DFT results

Compound  Symmetry  Method  Energy of formation [eV per atom]
Sn4Be8MoSi3As16  I-4, #82  HSEsol  -0.20
NbSb2  C2/m  HSE  -0.39
FeBi8Sb3S16Br4  P-1, #2  r2SCAN+rVV10  -0.47
NbRu  P4/mmm  r²SCAN  -0.23
MoZrSi  Pnma, #62  r²SCAN  -0.76
TiHfCN  R3m, #160  r²SCAN  -1.49
Ba8Sr8Ti15SnO48  Imm2  r2SCANh  -3.38
inverse perovskite Ba3SiO  -  r2SCAN+rVV10  -1.45